Computed values

Compound	Symmetry	Case	Method	Remark	Result
amorphous InGaZnO_x (In/Ga/Zn molar ratio 2/1/3)	-	Zn atom (bonded to 4 O; to 5 O without the defect; 2.44 Å from the defect) at an O vacancy (charge 0; the missing O was bonded to 1 Ga and 3 Zn; nearest metals Ga at 1.6 Å, Zn at 1.7 Å, Zn at 1.9 Å, Zn at 2.4 Å and Zn at 3.4 Å)	DFT (r2SCAN)	not checked against measurements; a learned potential made the glass; with the core hole its sign may differ	initial-state Zn 1s core-level binding energy shift relative to the Zn average in the defect-free film -0.01 eV; defect-induced initial-state shift in the Zn 1s binding energy of the same atom 0.24 eV
solid Ti(C3H9SSi)2(C5H5)2 (C3H9SSi has SMILES C[Si](C)(C)[S-])	-	molecular crystal, space group P21/c, 8 formula units per primitive cell	r2SCAN+rVV10//rev-vdW-DF2	the same calculation in rev-vdW-DF2 missed its lab check on differences between like compounds	ΔE_sub (static, no vibrations) 138.6 kJ mol⁻¹; sublimation enthalpy at 298 K, estimated as the static lattice energy magnitude minus 2RT 133.7 kJ mol⁻¹
Mg3CdTe4	P-43m	Ta interstitial, an ordered alloy	r2SCAN+rVV10	this charge state isn't settled	nearest-neighbour distance dNN of Ta (neighbour: Te), charge 0 2.83 Å; nearest-neighbour distance dNN of Ta (neighbour: Te), charge -1 2.80 Å
bare α-Al2O3(1-102)	-	ordered monolayer of the alcohol C8H18O (R-OH → RO* + H*, R = octyl, H* on a surface anion), 4.11 molecules per nm², 1 per cell	r2SCAN+rVV10 on rev-vdW-DF2 geometries	this kind of calculation missed its lab check; such changes were mostly too negative	work function change upon coating (vacuum level shift, no band bending) -0.46 eV
rhombohedral perovskite LaAlO3	-	N on the O site, net spin 2 μB at charge +1 and 1 μB at charge 0	HISS	one charge is never the lowest (negative U); the spin is unsure; such values missed their lab check	ΔE_rel at q = +1, initial geometry q = 0 1.12 eV; S (q = +1, from the q = 0 geometry) 30; effective phonon frequency ħΩ for charge state +1 in the +1/0 configuration coordinate diagram 31 meV; ΔE_rel at q = 0, initial geometry q = +1 1.21 eV; S (q = 0, from the q = +1 geometry) 31; effective phonon frequency ħΩ for charge state 0 in the +1/0 configuration coordinate diagram 33 meV
AlI3 adsorbed on Al-terminated θ-CuAl2(001) precovered with 2.2 acac per nm²	-	1.83 nm² cell, acac: acetylacetonate	r2SCAN+rVV10//rev-vdW-DF2	the same calculation in rev-vdW-DF2 missed its lab check on clean surfaces; the layer rearranges into a higher form than its reference, and a lower one may exist; the layer has a lower arrangement that the search missed	adsorption energy, with more negative values meaning stronger binding -1.38 eV
As in place of one Ti atom 5.1 Å below the Si/Ti-terminated TiSi(210) surface	-	axes b < c < a	RPBE on rescaled rev-vdW-DF2 geometries	the same calculation in rev-vdW-DF2 missed its lab check on pure metals	E_form(As_Ti) with respect to AsH3(g) − 3/2 H2(g) and solid Ti 3.46 eV
shorted capacitor of tetragonal (P4mm) BaTiO3 (001) on SrO-ended SrRuO3(001) and under Pt(001)	-	17 cation planes thick, ending in TiO2, cubic perovskite SrRuO3 and fcc Pt strained to fit the film, abrupt single-domain model, polarized away from the top interface, at the interface that the polarization points toward	r2SCAN+rVV10	not checked against measurements	interlayer spacing between the last cation layer of the film and the first electrode layer 1.88 Å; buckling of the first electrode layer 0.12 Å; electrode Bader charge (half nearest the interface) 0.60 e/nm²; mean Bader charge q_Bader of the film's outermost O -1.32 e; maximum O–cation rumpling at the film's termination (positive for O outward) -0.10 Å
bond-breaking step RhCl(PF3)2* → Rh(PF3)2* + Cl* on chlorine-precovered rhodium (211), 5.6 Cl nm⁻²	-	1.78 nm² cell	optB88-vdW//rev-vdW-DF2	the same calculation in rev-vdW-DF2 missed its lab check on clean surfaces' barriers; the saddle has no imaginary mode on a rigid slab; the clean surface's value is doubtful	ΔΔE_TS (covered − clean, each vs. gas phase) 1.42 eV
HfO2	Pca21	defect pair of N on the O site and N on the O site, charge +1, spin 1/2, on the O site with 3 Hf at a mean 2.10 Å and the O site with 3 Hf at a mean 2.10 Å, about C1 symmetry, nucleus: N with 1 N at 1.37 Å and 2 Hf at 2.05 to 2.16 Å, part of the defect and with the most spin	PBEsol on HSE06 geometries	the electron may be partly the host's own	¹⁴N Fermi contact hyperfine constant 11.9 MHz; ¹⁴N anisotropic hyperfine constant b (A∥ = a + 2b) 25.1 MHz; quadrupolar coupling constant CQ for nitrogen-14 -4.27 MHz; net unpaired spin inside the atomic Voronoi polyhedron 0.511 electrons
amorphous form of Ga2O3	-	O atom (bonded to 3 Ga; 2.82 Å from the defect) at an O vacancy with one H 2.4 Å away (charge -1; as H on metal; the missing O was bonded to 4 Ga; the metals nearest to the vacant site are Ga at 1.2 Å, Ga at 1.5 Å, Ga at 3.2 Å, Ga at 3.4 Å and Ga at 3.4 Å)	LAK on r2SCAN geometries	such values missed their lab check; a learned potential made the glass; metals trap two of the electrons	¹⁷O C_Q 5.29 MHz
reaction AlH3(N(CH3)3)* → AlH2(N(CH3)3)* + H* on Al-terminated Al3Ta(110) precovered with 5.7 I per nm²	-	1.4 nm² cell	rev-vdW-DF2	this method missed its lab check on clean surfaces' barriers; the layer rearranges into a higher form than its reference, and a lower one may exist; any barrier to entering the layer is left out	saddle-point energy with respect to the gaseous reactant -1.30 eV
protonolysis reaction W(NH2)F5(g) + NH3(g) → W(NH2)2F4(g) + HF(g)	-	-	r2SCAN-D4//ωB97X-D3(BJ) (ωB97X-V for some structures)	the same calculation in ωB97M-V missed its lab check on activation energies	enthalpy of activation at 298 K (singlet pathway, from separated reactants) 56.3 kJ mol⁻¹
polar orthorhombic (Pca21) Hf0.5Zr0.5O2 with Zn on 3.12% of the cation sites and compensating vacancies on 1.56% of the O sites	-	(001) film at 0% biaxial strain, one quasi-random Zr16Hf15ZnO63 cell, uniform polarization reversal through the tetragonal structure	HSE06 on r2SCAN+rVV10 geometries	-	calculated band gap (at the transition state) 5.51 eV
amorphous indium-gallium oxide (3:1 In:Ga)	-	In atom (bonded to 5 O; to 6 O without the defect; 2.55 Å from the defect) at an O vacancy holding one H (charge +1; as H on metal; the missing O was bonded to 2 In and 2 Ga; nearest metals Ga at 1.9 Å, In at 2.3 Å, Ga at 2.4 Å, In at 2.5 Å and Ga at 3.4 Å)	DFT (r2SCAN)	not checked against measurements; a learned potential made the glass; the structure isn't a minimum in HSE06; includes a lasting rearrangement of the glass; without the cell's charged background, about 0.2 eV higher per unit of positive charge; with the core hole its sign may differ	initial-state In 1s core-level binding energy shift relative to the In average in the defect-free film 0.20 eV; defect-induced initial-state shift in the In 1s binding energy of the same atom 0.29 eV
amorphous In-Ga-Zn oxide (In:Ga:Zn = 5:1:3)	-	O atom (bonded to 2 In and 2 Zn; 3.22 Å from the defect) at an O vacancy with one H 3.8 Å away (charge -1; as H on metal; the missing O was bonded to 1 Ga and 2 Zn; the metals nearest to the vacant site are In at 1.6 Å, In at 1.8 Å, Zn at 1.9 Å, Zn at 3.5 Å and In at 3.6 Å)	HSE06 on r2SCAN geometries	such values missed their lab check; a learned potential made the glass; it may ionize in a larger cell; metals trap two of the electrons, and in HSE06 such forms are almost never as stable as charge +1	¹⁷O C_Q 3.31 MHz
CH3CH(CH3)OH* → CH3CH(CH2)OH* + H* on Ru(0001) at a MeCp precoverage of 1.9 nm⁻²	-	1.59 nm² cell	rev-vdW-DF2	this method missed its lab check on clean surfaces' barriers; any barrier to entering the layer is left out	saddle-point energy with respect to the gaseous reactant -0.03 eV
amorphous indium-zinc oxide (2:1 In:Zn)	-	Zn atom (bonded to 4 O; to 5 O without the defect; 2.31 Å from the defect) at an O vacancy (charge +2; the missing O was bonded to 4 In and 1 Zn; nearest metals Zn at 2.3 Å, In at 2.4 Å, In at 2.4 Å, In at 2.5 Å and In at 2.8 Å)	LAK on r2SCAN geometries	such values missed their lab check; a learned potential made the glass; includes a lasting rearrangement of the glass	⁶⁷Zn C_Q -10.2 MHz
bare tetragonal SrTiO3(001), TiO2-ended	-	ordered monolayer of the sulfonic acid C8H18O3S (R-SO3H → RSO3* + H*, R = octyl, H* on a surface anion), 4.95 molecules per nm², 3 per cell	optB88-vdW on rev-vdW-DF2 geometries	this kind of calculation missed its lab check; such changes were mostly too negative	work function change upon coating (vacuum level shift, no band bending) -0.35 eV
hydroxylated m-ZrO2(001) surface with 7.5 nm⁻² of bridging OH	-	reaction O-TiCl3* + H2O → O-TiCl2(OH)* + HCl (co-reactant's ligand exchange; following O-H* + TiCl4 → O-TiCl3* + HCl; the grafted Ti is bonded to two O and one OH of the surface), 1.07 nm² cell	transition-state theory on r2SCAN+rVV10	this method missed its lab check on barriers; a lower path may exist; the barrier may be largely the molecule's release from another site	log10 of the barrier-crossing rate in s⁻¹ per vacant site from the gas phase at 300 °C and 1 Torr -2.8; log10 of the barrier-crossing rate in s⁻¹ per vacant site from the gas phase at 400 °C and 1 Torr -2.2; log10(kf/s⁻¹) at 100 °C starting from the adsorbed pre-reaction complex -9.9; log10(kf/s⁻¹) at 200 °C starting from the adsorbed pre-reaction complex -5.2; log10(kf/s⁻¹) at 300 °C starting from the adsorbed pre-reaction complex -2.1; log10(kf/s⁻¹) at 400 °C starting from the adsorbed pre-reaction complex 0.0
O loss from MoOCl4* to give MoCl4* and O* on the Si-terminated (110) facet of Mo3Si already carrying 14.8 H adatoms per nm²	-	1.35 nm² cell	RPBE//rev-vdW-DF2	the saddle has no imaginary mode on a rigid slab; the layer rearranges into a higher form than its reference, and a lower one may exist; any barrier to entering the layer is left out; the saddle is mainly another motion than the bond's breaking	saddle-point energy with respect to the gaseous reactant -0.21 eV
amorphous TiSi2O6 network	-	one N2 molecule, at one cell's lowest site, centred 3.13 Å from the nearest atom of the undisturbed glass, closest contact N to O 3.10 Å	r2SCAN+rVV10	not checked against measurements; a learned potential made the glass	binding energy of the dissolved species in the host (free gas as zero, negative if bound) -0.30 eV; zero-point vibrational energy (ZPVE) correction to the solution energy 0.02 eV
AlAs	F-43m	Al-site As in the core of the 90° Al-core Shockley partial, Burgers vector 1/6⟨112⟩, line along ⟨110⟩, glide plane (111), core structure: glide set, with the double-period reconstruction, one defect per 16.1 Å of line	HSE06 on r2SCAN geometries	not checked against measurements	most stable charge state at the dislocation core with the Fermi level at mid-gap 2 e; most stable charge state in the bulk with the Fermi level at mid-gap 1 e; (+2/+1) transition level above the bulk valence band maximum for the defect in bulk material 0.69 eV; (+1/0) transition level above the bulk valence band maximum for the defect in bulk material 1.13 eV
amorphous SiO2 with 4.1 OH per nm²	-	band of the antisymmetric Si-O stretch of O bonded to C and Si (mixed with the O-C stretch of CH3 bonded to O; one mode per cell) at the reacting site after the step O-H* + Si(nPr)(OMe)3 → O-Si(OMe)3* + C3H8, 1.5 nm² cell	r2SCAN+rVV10	such values missed their lab check in r2SCAN+rVV10; one small patch, and a learned potential made the glass; the product may have lower forms	ω_harm 870 cm-1; harmonic band position after H → D exchange 826 cm-1